Simulation summary

Q: What does rev-vdW-DF2 give for the band of the bend of CH bonded to two C and Zr (mixed with the rock of CH3 bonded to N; the 3rd highest in wavenumber of 6 such; 2 modes per cell) at the reacting site after the step O-SiMe3* + ZrCp(NMe2)3 → O-Zr(C5H5)(NMe2)2* + SiMe3(NMe2) (earlier: SiMe3(NMe2) binds at O-H and loses NMe2 as HNMe2) on low-cristobalite SiO2(101) (single-silanol coverage: 4.9 nm⁻²) (1.6 nm² supercell) (remark: such values missed their lab check in r2SCAN+rVV10; the product may have lower forms)?
A: The intensity-weighted mean harmonic frequency is 1064 1/cm.

Q: What does RPBE at r²SCAN's lattice give for the B_Si-Fe_i complex in Si (charge +1, Cs but nearly C3v symmetry, local vibrational mode: the 2nd highest of 2)?
A: The harmonic wavenumber for a supercell of 64 lattice sites with single-k-point sampling is 542 1/cm.

Q: What does PBEsol give for the band of the symmetric C-H stretch of CH3 bonded to Si (the lower in wavenumber of 2 such; one mode per cell) at the reacting site after the step SiMe2(NMe2)2 → SiMe2(NMe2)* + NMe2* on pristine m-HfO2(-111) surface (1.3 nm² supercell) (remark: such values missed their lab check in r2SCAN+rVV10; the product may have lower forms)?
A: The harmonic wavenumber is 2850 1/cm.

Q: What does PBEsol give for the band of the bend of CH bonded to two C and Pt (mixed with the C-C stretch of CH bonded to two C and Pt; the 3rd highest in wavenumber of 7 such; 2 modes per cell) at the reacting site after the step Pt(MeCp)Me3 → Pt(MeCp)Me2* + Me* on Ru(0001) covered by a quarter monolayer of hcp-hollow O in a (2×2) structure (1.0 nm² supercell) (remark: such values missed their lab check in r2SCAN+rVV10; the product may have lower forms)?
A: The intensity-weighted mean harmonic frequency is 1030 1/cm.

Task: estimate the PBEsol result for the band of the Si-O stretch of O bonded to two Al and Si (one mode per cell) at the reacting site after the step O-H* + O-SiMe2(NMe2)* → (O)2SiMe2* + HNMe2 (earlier: SiMe2(NMe2)2 binds at O-H and loses NMe2 as HNMe2) on α-Al2O3(0001) (hydroxylated, bridging OH: 15.3 nm⁻²) (1.4 nm² supercell) (remark: such values missed their lab check in r2SCAN+rVV10; the product may have lower forms).
Answer: harmonic wavenumber 958 1/cm

Q: What does r²SCAN+rVV10 give for the band of the bend of NH bonded to two Si (mixed with the wag of CH2 bonded to C and Si; one mode per cell) at the reacting site after the step N-H* + Si(nPr)(OMe)3 → N-Si(nPr)(OMe)2* + MeOH on β-Si3N4(0001) (NH2: 6.0 nm⁻², NH: 6.0 nm⁻²) (1.5 nm² supercell) (remark: such values missed their lab check in r2SCAN+rVV10; the product may have lower forms)?
A: The harmonic wavenumber is 1232 1/cm.

Task: estimate the rev-vdW-DF2 result for the band of the symmetric Mo-F stretch of F bonded to three Mo (one mode per cell) at the reacting site after the step WF6 → WF5* + F* on pristine Mo(110) slab (1.1 nm² supercell) (remark: such values missed their lab check in r2SCAN+rVV10; the product may have lower forms).
Answer: harmonic wavenumber 396 1/cm

Task: estimate the r²SCAN+rVV10 result for a loss peak (mostly the O-H stretch of OH bonded to Ga) in the infrared difference spectrum (after less before, reacting groups only, field normal to the surface, 20 cm-1 line width) of the step O-H* + SiMe3(NMe2) → O-SiMe3* + HNMe2 on a-InGaZnO4 with 6.9 surface OH sites per nm² (1.2 nm² supercell) (remark: such values missed their lab check in r2SCAN+rVV10; one small patch, and a learned potential made the glass; the product may have lower forms).
Answer: harmonic wavenumber 3814 1/cm